{"formula": "Zn₅MgBa₃Sb₆", "sg": "P31m, no. 157", "xc": "DFT (r2SCAN)", "mixing enthalpy with respect to P-3m1 BaZn₂Sb₂ and P-3m1 BaMg₂Sb₂ [meV atom⁻¹]": 4.686}
{"formula": "Zn₂Mg₄Ba₃Sb₆", "sg": "P31m, no. 157", "xc": "hybrid DFT (HSE06)", "remark": "doubtful: it includes the strain energy of another functional's geometry", "mixing enthalpy with respect to P-3m1 BaZn₂Sb₂ and P-3m1 BaMg₂Sb₂ [meV atom⁻¹]": 5.611}